| formula | space group | case | functional | result |
|---|---|---|---|---|
| orthorhombic lithium zinc antimonide (LiZnSb) | Pmmn | at a (100) biaxial strain of +0.5% | WC | electronic DOS in a window of about ±0.4 eV centered on the Fermi energy 0.107 states/eV per atom |
| NaBiSe2 | R3m | (11-20) surface, 9.8 Å film | GGA-PBE | electron affinity χ 3.81 eV |